LiTa3O8 (C2/c), W on Ta's site, site 4e at 0 0.67 0.25 by DD-RSH-CAM → emission width at 300 K (hole capture at charge 0) 0.76 eV
AlPSeZn (R3m), zinc vacancy (V_Zn) by r2SCAN with HSE06 band edges (remark: further charges may be stable) → emission width at 300 K (electron capture at charge -1) 0.39 eV
RbSbS2 (P-1), F on S's site, site 2i at 0.33 0.98 0.37 by r2SCAN+rVV10 with HSE06 band edges → emission width at 300 K (hole capture at charge -1) 0.39 eV
wurtzite zinc selenide (P63mc), selenium self-interstitial (Se_i) by r2SCAN with HSE06 band edges → emission width at 300 K (electron capture at charge +1) 0.30 eV
AlB3Ba3O9 (R-3), neodymium dopant on a barium site (Nd_Ba) by r2SCAN with HSE06 band edges → emission width at 300 K (hole capture at charge 0) 0.82 eV
Y(CN2)F (P21/m), S on F's site by r2SCAN with HSE06 band edges → emission width at 300 K (electron capture at charge 0) 0.74 eV
wurtzite zinc telluride, iodine dopant on a tellurium site (I_Te) by r2SCAN+rVV10 with HSE06 band edges → emission width at 300 K (hole capture at charge -1) 0.34 eV
silver thioarsenate (Pmn21), phosphorus dopant on a sulfur site (P_S), 4b site (0.23, 0.66, 0.58) by r2SCAN with HSE06 band edges (remark: further charges may be stable) → emission width at 300 K (hole capture at charge -1) 0.25 eV
Be2N3P (Cmc21), oxygen dopant on a nitrogen site (O_N), 8b site (0.16, 0.17, 0.38) by r2SCAN with HSE06 band edges (remark: further charges may be stable) → emission width at 300 K (hole capture at charge -1) 0.84 eV
2H-tungsten diselenide, germanium dopant on a selenium site (Ge_Se) by r2SCAN+rVV10 with HSE06 band edges → emission width at 300 K (electron capture at charge 0) 0.31 eV
Br4Li2Mg (Cmmm), aluminum dopant on a magnesium site (Al_Mg) by r2SCAN with HSE06 band edges (remark: further charges may be stable) → emission width at 300 K (hole capture at charge -1) 0.66 eV
As2SrZn2 (P-3m1), zinc-on-arsenic antisite (Zn_As) by r2SCAN with HSE06 band edges → emission width at 300 K (hole capture at charge -1) 0.28 eV
zirconia (P42/nmc), iron dopant on a zirconium site (Fe_Zr) by r2SCAN with HSE06 band edges (remark: further charges may be stable) → emission width at 300 K (hole capture at charge -2) 0.60 eV
Cu2GeS2Se2Zn (Pmn21), antimony dopant on a germanium site (Sb_Ge) by r2SCAN with HSE06 band edges → emission width at 300 K (electron capture at charge +1) 0.26 eV
reidite (ZrSiO4) (I41/a), interstitial O by r2SCAN with HSE06 band edges → emission width at 300 K (electron capture at charge +1) 0.73 eV
ferroelectric LiNbO3 (R3c), interstitial Nb by HSE06 hybrid DFT (remark: further charges may be stable) → emission width at 300 K (hole capture at charge +4) 0.68 eV
α-germanium nitride, phosphorus dopant on a nitrogen site (P_N), 6c site (0.0, 0.68, 0.04) by r2SCAN with HSE06 band edges (remark: further charges may be stable) → emission width at 300 K (electron capture at charge +2) 0.82 eV
double perovskite calcium magnesium tungstate, lithium dopant on a magnesium site (Li_Mg) by r2SCAN with HSE06 band edges → emission width at 300 K (electron capture at charge 0) 0.75 eV
CaZrGeO5 (P-1), Al on Zr's site, site 1a at 0 0 0 by r2SCAN with HSE06 band edges (remark: further charges may be stable) → emission width at 300 K (electron capture at charge 0) 0.77 eV
magnesium oxide, magnesium vacancy (V_Mg) by r2SCAN with HSE06 band edges (remark: further charges may be stable) → emission width at 300 K (electron capture at charge -1) 0.73 eV
Sr3Al2P4 (C2/c), P vacancy, site 8f at 0.16 0.08 0.58 by r2SCAN with HSE06 band edges → emission width at 300 K (hole capture at charge 0) 0.36 eV
silicon diselenide (P21/c), selenium self-interstitial (Se_i) by r2SCAN+rVV10 with HSE06 band edges (remark: further charges may be stable) → emission width at 300 K (electron capture at charge +1) 0.26 eV
α-Bi2O5Se, lithium at an interstitial site (Li_i) by r2SCAN+rVV10 with HSE06 band edges (remark: further charges may be stable) → emission width at 300 K (hole capture at charge 0) 0.80 eV
NaErO2 (C2/c), Er vacancy, site 4e at 0 0.31 0.25 by r2SCAN with HSE06 band edges (remark: further charges may be stable) → emission width at 300 K (electron capture at charge -2) 0.67 eV